Calculations on Na₂GeP₂ [Ibam] with DFT (r2SCAN) yield an electronic dielectric permittivity ε_el (r2SCAN meta-GGA) of 6.61. Calculations on Fr₂TaOF₅ [I4mm] with DFT (r2SCAN) yield an electronic dielectric permittivity ε_el (r2SCAN meta-GGA) of 2.27.